formula	space group	method	hyperbolic bandwidth [eV]	average interband dielectric loss factor ε″ over the 800–2500 nm band
Nb8Ga	Fmmm	r2SCAN meta-GGA	0.00	85
Bi₄CaSr	Pm, no. 6	r²SCAN+rVV10	0.63	28
CaPd6Zn5	Cmmm	r2SCAN meta-GGA	0.00	31
In₂Ag₄La	I4/mmm, no. 139	r2SCAN meta-GGA	0.00	38
IrTa₃Zr₂	P6₃/mmc, no. 194	r2SCAN meta-GGA	0.00	43
ZnNb₅Sb₂	I4/mcm, no. 140	r2SCAN meta-GGA	0.00	44
GaIn₃Pd₄Sr₂	P4̄m2, no. 115	r2SCAN meta-GGA	0.00	42
Ta4C2PS	P-6m2	r2SCAN meta-GGA	0.00	46
Ni₁₂Ge₃Sb	P4/mmm, no. 123	r2SCAN meta-GGA	0.00	53
SnSbTe₂	P4/mmm, no. 123	r²SCAN+rVV10	0.00	54
Bi₅Sn₂Sr₄	P2/m, no. 10	r²SCAN+rVV10	0.00	29
Sn₄Ir₃MgSr₂	P4̄m2, no. 115	r2SCAN meta-GGA	0.00	38